CuCdGaS$_3$ (space group Cm)
functional: PET-OMAD-S (machine-learned potential)
Voigt–Reuss–Hill shear modulus: 25.81 GPa
E$_{Hill}$: 69.25 GPa
Hill-averaged Poisson ratio: 0.342
isotropic aggregate V$_P$: 4.788 km/s
polycrystalline transverse sound velocity: 2.348 km/s
Θ$_D$ (elastic): 288.2 K

CsScCdBr$_6$ (space group P312)
functional: LDA
Voigt–Reuss–Hill shear modulus: 5.22 GPa
E$_{Hill}$: 14.24 GPa
C$_{11}$: 29.52 GPa
C$_{12}$: 15.82 GPa
C$_{13}$: 14.97 GPa

Mg$_2$B (space group P$\bar{3}$m1)
functional: SevenNet-0 (machine-learned potential)
Voigt–Reuss–Hill shear modulus: 24.85 GPa
E$_{Hill}$: 67.67 GPa
C$_{11}$: 176.5 GPa
C$_{12}$: 87.93 GPa
C$_{13}$: 45.63 GPa
C$_{33}$: 87.82 GPa

Hf$_4$O (space group Pm$\bar{3}$m)
functional: MACE-MPA-0 (machine-learned potential)
Voigt–Reuss–Hill shear modulus: 54.47 GPa
E$_{Hill}$: 144.9 GPa
C$_{11}$: 182.3 GPa
C$_{12}$: 121.5 GPa
C$_{44}$: 80.45 GPa
Hill-averaged Poisson ratio: 0.330